{"compound": "Cu3IrMg2", "space_group": "#166", "system": "ion: Cu, by: vacancy, directions: 1", "method": "a learned potential (on structures that it relaxed and DFT didn't)", "migration barrier for Cu by vacancies along the easiest path, by a learned potential [eV]": 0.31}
{"compound": "(110) FeMn3 surface", "space_group": "#47", "method": "r2SCAN", "remark": "on (110), with the saddle 0.59 eV below the gas", "barrier to splitting gaseous CO in r2SCAN [eV]": 0.00}
{"compound": "LaKSiO4", "space_group": "#62", "method": "HSE06", "calculated least direct gap [eV]": 6.47}
{"compound": "MoW31", "space_group": "#225", "method": "r2SCAN", "net moment [μB/atom]": 0.00}
{"compound": "Bi2PbS4", "space_group": "#166", "method": "HSE06+D3", "energy of formation [eV/atom]": -0.45}
{"compound": "Cd2TeSe", "space_group": "#160", "system": "element: Cd", "method": "r2SCAN", "mean screening shift of Cd 3d5/2 [eV]": 0.90}
{"compound": "TaSr2N3", "space_group": "#15", "system": "start: r²SCAN", "method": "GW (G0W0@r²SCAN)", "calculated band gap [eV]": 3.80}
{"compound": "TaCo2B4", "space_group": "Immm", "method": "r2SCAN", "volume [Å³/atom]": 8.3}